We ran MACE-MPA-0 (machine-learned potential) on olivine LiFeAsO4 (remark: without LO-TO splitting) and found that its top optical phonon is 802 cm-1. When rhombohedral PbSi5N8 (space group R-3m) is calculated with GFN1-xTB (tight binding), the shear modulus (Hill average) is 157.1 GPa, the Young's modulus (Hill average) is 377.1 GPa, the elastic constant C11 is 422.1 GPa, the elastic constant C12 is 97.27 GPa and the elastic constant C13 is 106.4 GPa. When triclinic Ge5SSe2Te2 (space group P1) (ordering with Cm symmetry, 40% of pairs unlike) is calculated with DFT (PBEsol), the lattice constant a is 3.989 Å, the lattice constant b is 4.098 Å, the lattice constant c is 14.51 Å, the density is 5.749 g/cm³ and the mean distance to the nearest neighbour is 2.639 Å. When rocksalt CaS (space group Fm-3m) (uniaxial strain ∥ [001]: -1%) is calculated with revPBE, the energy relative to the unstrained cell is 0.824 meV/atom and the uniaxial stress, positive in tension is -1.103 GPa.